Computed values

Al<sub>2</sub>InP<sub>3</sub> in No. 9, (010) face, 5.9 Å thick; N12; VBM depth below vacuum: 5.27 eV
Mg2Cd3Te5 in R3m, (11-20) surface, 6.9 Å film; PBEsol+D3; VBM depth below vacuum: 5.46 eV
ReLi<sub>2</sub>Br<sub>6</sub> in No. 162, 2D slab, 1 layer thick; HISS (remark: not the ground state); VBM depth below vacuum: 8.08 eV
PbO<sub>2</sub>, film with its surfaces parallel to the (110) planes, ≈9-Å-thick layer; hybrid DFT (HSE06) (remark: doubtful: this k-mesh is coarse for a metal); VBM depth below vacuum: 7.92 eV
PbLiCsSe<sub>2</sub> in No. 12, (100) face, 7.6 Å thick; DFT (r2SCAN); VBM depth below vacuum: 4.38 eV
MnPt3O8, sheet; hybrid DFT (HSE06); VBM depth below vacuum: 8.58 eV
IrCs<sub>2</sub>FCl<sub>5</sub> in No. 107, (100) face, 14.2 Å thick; HSE03 (remark: doubtful: this k-mesh is coarse for a metal); VBM depth below vacuum: 6.83 eV
Ba<sub>2</sub>SiO<sub>4</sub> in No. 11, (010) face, 14.2 Å thick; DFT (r2SCAN); VBM depth below vacuum: 5.44 eV
NiVBaAs<sub>2</sub> in No. 119, (100) face, 4.0 Å thick; hybrid DFT (HSE06); VBM depth below vacuum: 4.53 eV
InCr<sub>2</sub>Cl<sub>6</sub> in No. 162, (11-20) face, 9.3 Å thick; hybrid DFT (HSE06); VBM depth below vacuum: 6.42 eV
MgTe, film with its surfaces parallel to the (010) planes, ≈14 Å thick, Te → Se substitution at the outermost Te sites; HSE12; VBM depth below vacuum: 6.31 eV
ordered MoS<sub>0.5</sub>SeTe<sub>0.5</sub>, 2D slab; hybrid DFT (HSE06) (remark: doubtful); VBM depth below vacuum: 5.38 eV